Simulation summary

Formula & Case & Functional & Shortest bond from adsorbate Si to surface Co [Å] & Shortest bond from adsorbate Si to surface Si [Å] & Shortest bond from adsorbate H to surface Co [Å] & Longest Si-H bond length within the adsorbate [Å] \\
\hline
SiH$_3$ adsorbed on (100)-oriented, Co/Si-terminated CoSi after prior adsorption of 4.3 PF$_3$ per nm² & cell cross-section 1.17 nm^2 & rev-vdW-DF2 & 2.25 & 2.77 & 1.56 & 1.75 \\